According to r2SCAN, ScTaN2 [R-3m] (no spin) has a computed band-gap energy of 0.00 eV.

According to r2SCAN+U, NdVO3 [P2_1/m] has a volumetric mass density of 6.79 g/cc and an energy above the lowest-energy combination of other phases of -106 meV atom⁻¹. In the lab, NdVO3 (perovskite, Pnma) shows a density of 6.868 g/cm³ (from unit-cell volume).